First-principles data

* Se-substituted polar orthorhombic HfO2 (Pca2_1) with Se on 1.56% of the anion sites, unstrained Hf32O63Se supercell: r2SCAN+rVV10 mean Bader charge of Hf 2.72 e, mean Bader charge of O -1.36 e, mean Bader charge of Se -1.03 e
* gadolinium-doped HfO2, monoclinic P21/c polymorph, 12.5% cation-site substitution, 3.12% of O sites vacant as compensation, in-plane cell vectors of the polar phase's (001) plane scaled by -2% biaxial strain, own orientation of lowest energy, one special quasi-random Hf28Gd4O62 cell: r2SCAN+rVV10 mean Bader charge of Hf 2.71 e